Calculated properties

wurtzite GaN (P63mc), La on Ga's site, neutral
functional: DFT (PBEsol)
remark: from a small supercell, whose images affect the defect strongly
distance from La to N (the 3 nearest N): 2.26 Å
stretching force constant between La and N (the 3 nearest N): 9.2 eV/Å²
distance from La to N (the 4th nearest N): 2.30 Å
stretching force constant between La and N (the 4th nearest N): 7.8 eV/Å²